DFT results

the elementary step H<sub>2</sub>O* → OH* + H* on Ru(0001) precovered with 1.9 cyclopentadienyl groups per nm² (1.59 nm² cell) was studied in optB88-vdW//rev-vdW-DF2 (remark: the same calculation in rev-vdW-DF2 missed its lab check on clean surfaces' barriers; any barrier to entering the layer is left out), where its TS energy vs. gas-phase reactant equals 0.15 eV.